Calculated properties

Crystal & Space group & System & lab value & Method & Remark & Result \\
\hline
B2 CoGa & - & at 6 GPa & - & r²SCAN & - & computed VBM–CBM gap 0.00 eV \\
Sr2TaNbF14 & Pm & - & - & TASK & doubtful & hole effective mass (harmonic mean over directions) 4.378 m₀ \\
orthorhombic BaYAgSTe$_2$ & Cmcm & - & - & GGA-PBEsol & doubtful & mean electronic dielectric constant ε$_∞$ 8.920; static refractive index n(0) averaged over directions 2.987 \\
orthorhombic Ta$_2$O$_5$ & Cmmm & +1.5% shear strain between [001] and [100] & unstrained Ta2O5 (phase not stated): static permittivity 25 (bulk material) & r²SCAN+D3(BJ) & - & low-frequency dielectric constant 198.1 \\